DFT results

| Compound | Case | Method | Remark | E_LUMO − E_vac of the slab (after the step, any gaseous product desorbed) [eV] |
|---|---|---|---|---|
| a-SiO2 with 4.1 F atoms/nm² | etch step (*O)SiF3 + ClF3(g) → *OClF2 + SiF4(g) (ClF3 breaking the last Si-O back bond; once the site has reacted with 1 HF), scission of the 1.61 Å bond at the Si with starting bonds Si-F 1.56, 1.57, 1.57 Å and Si-O 1.61 Å, in-plane cell area 1.45 nm² | r²SCAN+rVV10 | one edge is a state of the slab's back; one patch of a glass that a learned potential made; one site of one small amorphous model; the surface is metastable, as it has a lower form | -5.55 |